{"compound": "V_N–F complex near the Si3N4/polar Al0.25Ga0.75N interface", "system": "3.9 Å from interface 1 on the Al0.25Ga0.75N side, metal-face Al0.25Ga0.75N(0001) in contact with Si3N4", "method": "DFT-HSE06", "remark": "one site in one model; a metastable level; this method missed its lab check", "E(+2/+1) − EV, with EV of Al0.25Ga0.75N [eV]": 2.86, "E(+1/0) − EV, with EV of Al0.25Ga0.75N [eV]": 2.47}
{"compound": "monoclinic ZrO2", "system": "Y_Zr center, net spin moment: 1 μB for charge 0, 0 μB for charge -1", "method": "DD-r2SCAN", "remark": "the same atoms are lower as another defect", "ΔQ in the one-dimensional configuration coordinate diagram (0/-1) [amu^½ Å]": 2.74, "largest shift in atomic position between the relaxed 0 and -1 charge states [Å]": 0.18}
{"compound": "O-site N near the a-Al2O3/a-InGa3Zn2O8 interface", "system": "mixed Ga/Zn coordination (2 Ga, 2 Zn), 2.5 Å inside a-InGa3Zn2O8 from interface 1", "method": "DFT-HSE06", "remark": "one site in one model; the glass itself may hold the carrier; includes a wider rearrangement of the stack; not converged with the cell's size; an unsure charge correction; this method missed its lab check; includes rebonding", "ΔQ = (Σ mi ΔR_i²)^½ between charge states +5 and -1 [amu^½ Å]": 40.9}
{"compound": "polar orthorhombic (Pca21) HfO2 with Mg on 3.12% of the cation sites and Mo on 3.12% of the cation sites", "system": "zero stress, single Hf30MgMoO64 SQS, single domain, axis 1 ∥ long axis, axis 3 ∥ P (fluorite reference)", "method": "DFT (LDA)", "remark": "not checked against measurements", "piezoelectric coefficient e33 [C m⁻²]": -1.48, "piezoelectric coefficient e31 [C m⁻²]": -1.55, "piezoelectric coefficient e32 [C m⁻²]": -1.41, "piezoelectric coefficient e15 [C m⁻²]": -0.20, "piezoelectric coefficient e24 [C m⁻²]": 0.73}
{"compound": "AgCl(100) facet", "system": "reaction Ag* + Cl* + HCOOH(g) → Ag(HCOO)* + HCl(g) at a top Ag atom (originally bonded to 4 Cl), 1.81 nm² surface cell", "method": "rev-vdW-DF2//r2SCAN+rVV10", "remark": "not checked against measurements; the whole slab distorted, so it may not be the real surface", "ΔE of ligand uptake [eV]": 0.72}
{"compound": "amorphous In-Ga-Zn-O (In:Ga:Zn = 4:1:1)", "system": "Zn atom (bonded to 4 O at 1.88 to 2.04 Å), pristine, quenched model 7", "method": "DFT-r2SCAN", "remark": "such values missed their lab check; a learned potential made the glass", "⁶⁷Zn quadrupole coupling C_Q (eQV_zz/h) [MHz]": 26.3, "asymmetry parameter of the nuclear quadrupole interaction": 0.88}
{"compound": "alpha-Al2O3", "system": "C_O–Si_Al center, charge 0, spin 1/2, about C1 symmetry, nucleus: Si with 5 O at 1.79 to 1.99 Å and 1 C at 1.80 Å, part of the defect, 1.8 Å from the atom with the most spin", "method": "r2SCAN on HSE06 geometries", "Voronoi spin population of the atom [electrons]": 0.009}
{"compound": "clean Rh(111)", "system": "ordered monolayer of the carboxylic acid C9H18O2 (R-COOH → RCOO* + ½ H2, R = octyl), molecular coverage 5.36 nm⁻², 1 per periodic cell", "method": "optB88-vdW on rev-vdW-DF2 geometries", "remark": "this kind of calculation missed its lab check; such changes were mostly too negative; noisy by about 0.05 eV", "work function shift relative to the uncoated surface [eV]": -1.71}
{"compound": "wurtzite Al0.75Sc0.25N with O on 6.25% of the anion sites and compensating vacancies on 2.08% of the cation sites", "system": "(0001) film at +2% biaxial strain, one quasi-random Al35Sc12N45O3 cell, uniform polarization reversal through the layered hexagonal structure", "method": "r2SCAN+rVV10", "remark": "this method missed its lab check; real films switch at far lower fields", "intrinsic Ec from the steepest slope of the path (forward) [MV/cm]": 19.3, "homogeneous-switching coercive field from the path's steepest slope, backward [MV/cm]": 17.7}
{"compound": "reaction 2 Co(iPr-amd)2(g) + SiHCl3(g) + H2(g) → Co2Si(s) + 3 HiPr-amd(g) + CH3CH(CH3)NCCH2(g) + CH3CN(g) + 1/2 C2H4(g) + 3 HCl(g)", "system": "HiPr-amd: N,N'-diisopropylacetamidine, iPr-amd: N,N'-diisopropylacetamidinate", "method": "rev-vdW-DF2", "remark": "this method missed its lab check, putting depositions too far uphill", "electronic energy of reaction [eV]": 1.17, "reaction free energy at 200 °C with each gas at 1 bar [eV]": -2.87, "reaction free energy at 300 °C with each gas at 1 bar [eV]": -3.66, "reaction free energy at 400 °C with each gas at 1 bar [eV]": -4.44}
{"compound": "amorphous indium-zinc oxide (2:1 In:Zn)", "system": "O atom (bonded to 2 In and 2 Zn; 2.88 Å from the defect) at an O vacancy holding one H (charge +1; as H on metal; the missing O was bonded to 3 In and 1 Zn; nearest metals In at 2.0 Å, Zn at 2.2 Å, In at 2.2 Å, In at 2.7 Å and Zn at 3.3 Å)", "method": "DFT-r2SCAN", "remark": "not checked against measurements; a learned potential made the glass; without the cell's charged background, about 0.2 eV higher per unit of positive charge; with the core hole its sign may differ", "initial-state O 1s core-level binding energy shift relative to the O average in the defect-free film [eV]": 0.11, "initial-state contribution to the O 1s binding energy shift, referenced to the same atom with no defect present [eV]": 0.24}
{"compound": "outdiffusion of atomic nitrogen at the silicon/titanium-terminated TiSi(210) surface", "system": "axes b < c < a, the most weakly bound atom of an adsorbed layer of 10.3 N atoms/nm² (10 per cell), with the others left on the surface, from its most stable site 2.15 to 4.3 Å deep to that up to 2.15 Å deep", "method": "rev-vdW-DF2 + harmonic transition-state theory", "remark": "not checked against measurements; the layer reconstructs the surface, and other reconstructions may be lower", "log10 k (k in s⁻¹) at 200 °C": -0.2, "log10 k (k in s⁻¹) at 300 °C": 2.1, "log10 k (k in s⁻¹) at 400 °C": 3.7}
{"compound": "tetragonal perovskite BaTiO3", "system": "Se_O center, lattice site of multiplicity 1 and Wyckoff letter b, bonded to 2 Ti, bond lengths averaging 2.05 Å", "method": "DFT-HSE06", "remark": "the perfect host is probably unstable at 0 K", "nearest-neighbour Se–O distance, charge state +4 [Å]": 1.75, "off-centre displacement of the Se atom at charge +4 [Å]": 0.97, "nearest-neighbour Se–O distance, charge state +2 [Å]": 1.85, "off-centre displacement of the Se atom at charge +2 [Å]": 0.16, "nearest-neighbour Se–Ti distance, charge state 0 [Å]": 2.35, "off-centre displacement of the Se atom at charge 0 [Å]": 0.09}
{"compound": "HfSiO4", "space_group": "I4_1/amd", "system": "La_Hf–V_O center, charge +2, spin 1/2, about C1 symmetry, nucleus: O with 1 Si at 1.60 Å, 1 Hf at 2.13 Å and 1 La at 2.43 Å, 2.41 Å from the atom with the most spin", "method": "DFT-HSE06", "remark": "the defect's images may have set the spin's place", "¹⁷O isotropic hyperfine coupling constant [MHz]": -5.60, "axial component of the ¹⁷O hyperfine tensor, (A∥ − A_iso)/2 [MHz]": -16.3, "¹⁷O CQ [MHz]": 3.60, "nuclear quadrupole coupling asymmetry η": 0.54, "Voronoi spin population of the atom [electrons]": 0.089, "s contribution to the site's PAW-sphere spin magnetisation [electrons]": 0.001}
{"compound": "aqueous-phase breaking of the Si–O bond in SiF-O by H3PO4 at a corner of the triangular prism Si6O9, on the edge linking its two triangles, the remaining corners H-terminated, as a cluster model of SiO2", "system": "associative pathway, 3 additional explicit waters, etchant concentration 1 mol/L", "method": "r2SCAN-D4/SMD//B3LYP-D4", "remark": "this method missed its lab check; the vibrations don't confirm a saddle", "overall free-energy barrier ΔG‡ (25 °C, largest climb from the reactants or any earlier minimum) [kJ mol⁻¹]": 60.2, "log10 of the Eyring rate constant per bond (s⁻¹) at 25 °C and 1 M etchant": 2.3}
{"compound": "unsupported (101) thin film of I41/amd anatase TiO2 with a thickness of 6 metal-atom layers", "system": "(2×1) surface supercell, unpassivated, 1 Sr_Ti + 1 V_O per 39 Å², dopants in the top cation layer", "method": "r2SCAN+rVV10", "remark": "not checked against measurements; includes a lasting rearrangement of the host; the k-mesh can miss a band edge", "E_vac − E_VBM at the surface closest to the dopants [eV]": 5.63, "IP (far surface) [eV]": 7.66, "EEA at the dopant-side face [eV]": 3.02, "electron affinity of the far surface [eV]": 5.05, "calculated band gap (counting any surface states) [eV]": 2.61}
{"compound": "clean GaAs(110)", "system": "reaction H2S(g) → SH* + H* (dissociative adsorption; SH goes to the Ga atom and H to the As atom) at two bonded surface atoms (bare Ga and bare As), 1.35 nm² cell", "method": "r2SCAN+rVV10", "TS distance between the S and Ga atoms that become bonded [Å]": 2.37, "TS distance between the H and As atoms that become bonded [Å]": 1.70, "transition-state interatomic distance of the S–H bond broken in the reaction [Å]": 1.87, "lower bound on the imaginary vibrational wavenumber of the transition state [cm-1]": 832}
{"compound": "amorphous In-Ga oxide (In:Ga = 1:5)", "system": "Ga atom (with a share of the trapped electrons; neighbours O at 1.88, 1.97 and 1.99 Å; nearest metal Ga at 2.63 Å; 1.53 Å from the defect) at an O vacancy (charge 0; the missing O was bonded to 3 Ga; nearest metals Ga at 1.5 Å, Ga at 1.7 Å, Ga at 1.9 Å, Ga at 3.6 Å and Ga at 3.6 Å)", "method": "LAK on r2SCAN geometries", "remark": "such values missed their lab check; a learned potential made the glass", "NQCC C_Q for Ga-71 [MHz]": -26.1, "asymmetry parameter of the nuclear quadrupole interaction": 0.38}
{"compound": "PtCl2(CO)2···Si2Cl6 precursor complex on the gas-phase silylation pathway to Pt(SiCl3)Cl(CO)2 + SiCl4", "system": "spin-zero state", "method": "r2SCAN-D4//ωB97X-D3(BJ)", "remark": "not checked against measurements", "ΔH_298 with respect to the isolated reactants [kJ mol⁻¹]": -16.8}
{"compound": "BAs (F-43m) with Sn on 6.25% of the B sites (2.3×10²¹ cm⁻³)", "system": "periodic array of neutral dopants, at the undoped r2SCAN lattice, no spin-orbit coupling", "method": "LAK on r2SCAN geometries", "remark": "not checked against measurements", "host-core-aligned shift of the valence band maximum (VBM) with doping [eV]": 0.042, "spectral weight retained by the valence band edge [%]": 91, "Sn share of the VB edge [%]": 6.8, "conduction-band shift ΔEc relative to the undoped crystal, aligned at the host cores [eV]": -0.211, "Bloch character retained by the conduction band edge [%]": 91, "proportion of the CBM wavefunction residing on Sn [%]": 10}
{"compound": "isolated Fe adatom on Nb(110)", "method": "r2SCAN+rVV10", "remark": "functionals disagree on its spin", "closest Nb separation at the diffusion saddle point (lowest-barrier hop) [Å]": 2.47, "vertical distance above the clean surface's outermost atom at the saddle of the minimum-barrier hop [Å]": 1.89, "Bader partial charge at the lowest-barrier hop's transition state [e]": -0.29, "adatom local spin magnetic moment, magnitude, by Hirshfeld analysis at the saddle of the minimum-barrier hop [μ_B]": 3.00}
{"compound": "perovskite BaTiO3 with 6 Ca for Ba and 6 Hf for Ti in 8 formula units", "system": "one quasi-random cell, stress-free, space group Cc, pseudocubic axes a ≤ b ≤ c", "method": "PBEsol on r2SCAN+rVV10 geometries", "remark": "not checked against measurements", "site-averaged aa component of the Ba Born effective charge tensor [e]": 2.68, "average Ba Born charge Z* parallel to b [e]": 2.68, "mean barium Born dynamical charge along c [e]": 2.76, "site-averaged aa component of the Ca Born effective charge tensor [e]": 2.51, "average Ca Born charge Z* parallel to b [e]": 2.51, "mean calcium Born dynamical charge along c [e]": 2.49}
{"compound": "ordered GeSe0.75S0.25", "space_group": "P-1", "system": "Pd_i center, alloy with ordered site occupancies", "method": "DD-RSH-CAM", "nearest-neighbour Pd–S distance, charge state +2 [Å]": 2.36, "nearest-neighbour Pd–Ge distance, charge state +1 [Å]": 2.36, "nearest-neighbour Pd–S distance, charge state 0 [Å]": 2.30}
{"compound": "amorphous In-Ga-Zn-O (In:Ga:Zn = 1:2:1)", "system": "O atom (neighbours Ga at 1.80 Å (which has 4 O), In at 2.09 Å (5 O), In at 2.25 Å (6 O)), pristine, quenched model 7, 1 eV broadening, energies calibrated against the measured ZnO peak", "method": "r2SCAN with half a core hole", "remark": "not checked against measurements; a learned potential made the glass", "O K-edge absorption intensity at the top of peak 1 of 3 (as a cross section) [Mb]": 0.78, "σ_peak (O K-edge, 2nd of 3 peaks) [Mb]": 1.27, "σ_abs at the 3rd of 3 O K-edge peaks [Mb]": 0.40}
{"compound": "gaseous TiI", "system": "name: titanium monoiodide", "method": "binary-encounter-Bethe (BEB) theory on G0W0 levels//ωB97X-D3(BJ)", "remark": "not checked against measurements", "σ_ion (total, electron impact, 8 eV) [Å²]": 0.175, "σ_ion (total, electron impact, 10 eV) [Å²]": 1.04, "σ_ion (total, electron impact, 12 eV) [Å²]": 2.71, "σ_ion (total, electron impact, 15 eV) [Å²]": 4.84, "σ_ion (total, electron impact, 20 eV) [Å²]": 7.25, "σ_ion (total, electron impact, 30 eV) [Å²]": 9.82}
{"compound": "V2AlC", "space_group": "P6_3/mmc", "system": "Fe_Al center", "method": "PBEsol on r2SCAN geometries", "remark": "not checked against measurements", "Fe impurity formation energy, referenced to bulk Fe and bulk Al [eV]": 1.17}
{"compound": "amorphous Al2O3 on β-Ga2O3(-201)", "system": "Al atom (bonded to 4 O at 1.80 to 1.88 Å; 1.9 Å from the defect's centre; 4.1 Å into the amorphous Al2O3 from the interface) at an O vacancy (charge +1; spin moment 1 μB; 4.4 Å into the amorphous Al2O3 from the interface) in a stack", "method": "DFT-HSE06", "remark": "one small model of the interface; the glass has partly ordered", "aluminum partial atomic charge (IAO scheme, ground state) [e]": 1.09}
{"compound": "bilayer of GaSe-type GaInS2 (S-Ga-In-S from the bottom) on GaSe in AbbA BccB stacking", "system": "atomic planes listed from the bottom, A/B/C for anions, layers strained to share one in-plane unit cell", "method": "rev-vdW-DF2", "remark": "not checked against measurements; sensitive to the choice of valence shells", "distance from the top atomic plane of the lower layer to the bottom atomic plane of the upper layer [Å]": 3.127}
{"compound": "added Fe atom in a-SiN:H (H content 20 at.%)", "system": "cell average, taking the minimum-energy configuration from each cell", "method": "PBEsol on r2SCAN geometries", "remark": "not checked against measurements; the glass is a bond-switching model; the guest binds to a flaw of the glass in some cells", "(2+/+) defect level above the top of the valence band [eV]": 0.91}
{"compound": "ordered Hf0.5Zr0.5O2", "space_group": "Pc", "system": "La_Hf–W_Hf center, polar orthorhombic phase, Hf and Zr in alternate (001) planes, charge -2, spin 3/2, about C1 symmetry, nucleus: O with 1 Hf at 2.01 Å and 2 Zr at 2.02 to 2.15 Å, 2.91 Å from the atom with the most spin", "method": "r2SCAN on HSE06 geometries", "remark": "in a test radical the isotropic part was over 25% off the all-electron value", "¹⁷O isotropic hyperfine coupling constant [MHz]": -7.12, "axial component of the ¹⁷O hyperfine tensor, (A∥ − A_iso)/2 [MHz]": -0.80}
{"compound": "HfO2", "space_group": "Pca2_1", "system": "N_O–Sc_Hf center, lowest-energy structure taken separately for each charge", "method": "DFT-HSE06", "remark": "not checked against measurements", "relaxation volume ΔV_rel of the +3 charge state, Fermi energy at the valence band edge [Å^3]": 7.5, "Ω_rel for q = +3 with EF at the conduction-band minimum [Å^3]": 11.7}
{"compound": "CH3CHCH2 adsorbate on the Si/Ti-terminated Ti5Si3(0001) facet", "method": "RPBE//rev-vdW-DF2", "remark": "the same calculation in rev-vdW-DF2 missed its lab check on binding energies; the program warned about an electronic state", "harmonic free energy of adsorption at 10 Pa and 200 °C [eV]": 0.42, "harmonic free energy of adsorption at 10 Pa and 300 °C [eV]": 0.69, "harmonic free energy of adsorption at 10 Pa and 400 °C [eV]": 0.96}